According to LAK on r2SCAN geometries, an O atom (bonded to 4 In; 2.58 Å from the defect) at an O vacancy holding one H (charge +1; as H on metal; the missing O was bonded to 3 In and 1 Ga; nearest metals In at 2.0 Å, In at 2.1 Å, Ga at 2.1 Å, In at 2.7 Å and Ga at 3.7 Å) in amorphous In-Ga-O with In:Ga = 3:1 (remark: such values missed their lab check; a learned potential made the glass) has a C_Q(¹⁷O) of 2.11 MHz.
At the r2SCAN level, an O atom (bonded to 1 Ga and 3 Zn; 3.97 Å from the defect) at an O vacancy holding one H (charge +1; as H on metal; the missing O was bonded to 2 In and 2 Zn; nearest metals Zn at 1.9 Å, In at 2.0 Å, Zn at 2.3 Å, In at 2.4 Å and Ga at 3.4 Å) in amorphous InGaZnO4 (cooled at 3 K/ps) (remark: such values missed their lab check; a learned potential made the glass; the sign means little, as η is near 1) shows a C_Q(¹⁷O) of -2.89 MHz and an EFG tensor asymmetry of 0.92.
According to LAK on r2SCAN geometries, an O atom (bonded to 2 Ga and 1 Zn; 3.37 Å from the defect) at an O vacancy holding two H (charge 0; as two H on metals; the missing O was bonded to 2 Ga and 1 Zn; nearest metals Ga at 1.7 Å, Zn at 2.6 Å, Ga at 2.6 Å, Ga at 3.1 Å and Ga at 3.1 Å) in amorphous In-Ga-Zn-O (In:Ga:Zn = 1:2:1) (remark: such values missed their lab check; a learned potential made the glass; includes a lasting rearrangement of the glass) has a C_Q(¹⁷O) of 4.49 MHz.
According to HSE06 on r2SCAN geometries, an O atom (bonded to 1 In and 2 Ga; to 2 In and 2 Ga without the defect; 2.58 Å from the defect) at an O vacancy (charge +2; the missing O was bonded to 1 In, 2 Ga and 1 Zn; nearest metals In at 2.0 Å, Ga at 2.3 Å, Zn at 2.4 Å, Ga at 2.4 Å and In at 2.7 Å) in amorphous In-Ga-Zn-O (In:Ga:Zn = 1:3:2) (remark: such values missed their lab check; a learned potential made the glass; includes a lasting rearrangement of the glass) has a C_Q(¹⁷O) of -3.73 MHz.
At the LAK on r2SCAN geometries level, an O atom (bonded to 4 In; 2.61 Å from the defect) at an O vacancy (charge +2; the missing O was bonded to 4 In; nearest metals In at 2.1 Å, In at 2.4 Å, In at 2.6 Å, In at 3.1 Å and In at 3.1 Å) in amorphous In-Zn-O with In:Zn = 5:1 (remark: such values missed their lab check; a learned potential made the glass) shows a C_Q(¹⁷O) of -1.06 MHz.
At the r2SCAN level, an O atom (bonded to 4 In at 2.09 to 2.29 Å) (the higher in coupling of 2 such) in amorphous In-Ga-Zn-O (In:Ga:Zn = 5:1:3) (defect-free, melt-quenched sample 6) (remark: such values missed their lab check; a learned potential made the glass) shows a C_Q(¹⁷O) of 2.35 MHz and an EFG tensor asymmetry of 0.42.
At the HSE06 on r2SCAN geometries level, an O atom (bonded to 1 Ga and 3 Zn; 3.94 Å from the defect) at interstitial H (charge +1; as a hydroxyl; nearest metals Zn at 2.2 Å, Ga at 2.5 Å, Zn at 2.5 Å, Zn at 2.9 Å and Ga at 3.0 Å) in amorphous Ga-Zn-O with Ga:Zn = 1:2 (remark: such values missed their lab check; a learned potential made the glass; the sign means little, as η is near 1) shows a C_Q(¹⁷O) of -2.54 MHz.
According to r2SCAN, an O atom (bonded to 2 In and 1 Ga; 3.29 Å from the defect) at an O vacancy with one H 2.1 Å away (charge -1; as H on metal; the missing O was bonded to 2 In and 1 Ga; the metals nearest to the vacant site are Ga at 1.6 Å, In at 2.0 Å, In at 2.2 Å, In at 3.7 Å and Ga at 3.7 Å) in amorphous In-Ga oxide (In:Ga = 1:1) (remark: such values missed their lab check; a learned potential made the glass; it may ionize in a larger cell; metals trap two of the electrons, and in HSE06 such forms are almost never as stable as charge +1) has a C_Q(¹⁷O) of 3.75 MHz and an EFG tensor asymmetry of 0.75.